Calculated properties

cubic CsTlRuF6 in F-43m, cubic was studied in SOGGA11 (remark: doubtful: the average over energy may be far from the value at the Fermi level itself, and can even change the other way), where its electronic DOS in a window of about ±0.2 eV centered on the Fermi energy equals 0.921 states/eV per atom. Sc4AsS4 in C2/m (+3% uniaxial strain along [100]) was studied in HSE, where its electronic DOS in a window of about ±0.2 eV centered on the Fermi energy equals 0.226 states/eV per atom. Sn2ZrSeTe5 in P3m1 was studied in HSE06+D3(BJ), where its electronic DOS in a window of about ±0.2 eV centered on the Fermi energy equals 0.132 states/eV per atom. rhombohedral As4Te3 in R-3m, rhombohedral (lattice parameters set to As4Se3 values) was studied in LDA (remark: doubtful: it relaxed to a cell whose proportions differ from the given one's by over 8%), where its electronic DOS in a window of about ±0.2 eV centered on the Fermi energy equals 0.186 states/eV per atom. tetragonal Co2SSe in I-42d, tetragonal was studied in GGA-PBEsol, where its electronic DOS in a window of about ±0.2 eV centered on the Fermi energy equals 1.005 states/eV per atom. tetragonal In5SbAs4 in I4/mmm, tetragonal (external pressure of 2 GPa) was studied in GGA-PBEsol, where its electronic DOS in a window of about ±0.2 eV centered on the Fermi energy equals 0.529 states/eV per atom. Within rMS-RPBEl, trigonal MnN2Se2 in P-3m1, trigonal is found to have an electronic DOS in a window of about ±0.2 eV centered on the Fermi energy of 0.199 states/eV per atom, a spin polarization near EF of -22.54 % and a largest atomic spin magnetic moment of 2.983 μ_B. trigonal Ti3IrPt2Si3 in P3m1, trigonal was studied in rMS-RPBEl (remark: doubtful: the average over energy may be far from the value at the Fermi level itself, and can even change the other way), where its electronic DOS in a window of about ±0.2 eV centered on the Fermi energy equals 0.487 states/eV per atom. orthorhombic HgSnS2 in Amm2, orthorhombic (lattice parameters set to PbSnS2 values) was studied in HSE, where its electronic DOS in a window of about ±0.2 eV centered on the Fermi energy equals 0.217 states/eV per atom and its ⟨vF⟩ equals 5.747 10⁵ m/s. Within LDA, cubic HfCu4Zn in F-43m, cubic (-1% [110] uniaxial strain) is found to have an electronic DOS in a window of about ±0.2 eV centered on the Fermi energy of 0.196 states/eV per atom. orthorhombic CrFeH in Pmma, orthorhombic was studied in LAK, where its electronic DOS in a window of about ±0.2 eV centered on the Fermi energy equals 0.708 states/eV per atom. Within GGA-PBEsol, Ag5Li4 in I4/mmm is found to have an electronic DOS in a window of about ±0.2 eV centered on the Fermi energy of 0.325 states/eV per atom. tetragonal Fe2CoPt in I4/mmm, tetragonal was studied in LDA+SOC, where its electronic DOS in a window of about ±0.2 eV centered on the Fermi energy equals 1.394 states/eV per atom, its largest atomic spin magnetic moment equals 2.415 μ_B and its maximum on-site orbital magnetic moment (absolute value) equals 0.073 μ_B. orthorhombic CaScIrPt in Amm2, orthorhombic was studied in TM (remark: doubtful), where its electronic DOS in a window of about ±0.2 eV centered on the Fermi energy equals 0.413 states/eV per atom and its ⟨vF⟩ equals 4.871 10⁵ m/s. Within MN15-L, orthorhombic IrCuAl2 in Cmme, orthorhombic (external pressure of 3 GPa) is found to have an electronic DOS in a window of about ±0.2 eV centered on the Fermi energy of 0.074 states/eV per atom. Within r²SCAN, AgZn5 in F-43m is found to have an electronic DOS in a window of about ±0.2 eV centered on the Fermi energy of 0.274 states/eV per atom.